Simulation summary

With hybrid DFT (HSE06), we obtain for a complex of Al-site Zr and Al-site La (ZrAl–LaAl) in alpha-Al$_2$O$_3$ in R-3c (charge +2, spin 1/2, about C1 symmetry, nucleus: Al with 6 O at 1.78 to 2.03 Å, 1.97 Å from the atom with the most spin) a ²⁷Al nuclear quadrupole coupling constant (NQCC) of 5.44 MHz, a η$_Q$ of 0.77, a Voronoi spin population of the atom of -0.007 electrons, a local s-channel spin population (PAW-sphere projection) of -0.002 electrons, an atomic p spin population ρ$_p$ (PAW sphere) of -0.003 electrons and a d-orbital spin population in the atom's PAW sphere of -0.002 electrons.

With PBEsol on HSE06 geometries, we obtain for Al-site Cr (CrAl) in AlN (charge +2, spin 1/2, about Cs symmetry, nucleus: Al with 4 N at 1.86 to 1.99 Å, 3.11 Å from the atom with the most spin, mean of 4 alike) a ²⁷Al nuclear quadrupole coupling constant (NQCC) of 9.23 MHz and a Voronoi spin population of the atom of 0.006 electrons.